* Zr2Rh3Zn in #164: r2SCAN interband contribution to ε2 at 0.5 eV 55, interband contribution to ε2 at 0.75 eV 34, interband contribution to ε2 at 1 eV 26, interband contribution to ε2 at 1.25 eV 22, interband contribution to ε2 at 1.5 eV 21, interband contribution to ε2 at 2 eV 13
* Ra2SrRuO6 in #225: r2SCAN shortest Ru–O distance 1.92 Å, shortest Sr–O distance 2.40 Å, shortest Ra–O distance 3.06 Å